First-principles data

Crystal	Space group	Case	Functional	Remark	Surface formation energy [J m⁻²]
(11-20)-oriented GaSe2Y surface	R-3m	4.0 Å thick	WC	doubtful: it includes the strain energy of another functional's geometry	0.57